DFT results

We ran MGGAC on ZrRu2Si (Fm-3m) (-3% uniaxial strain along [001], other dimensions held) and found that its calculated energy gap is 0.30 eV.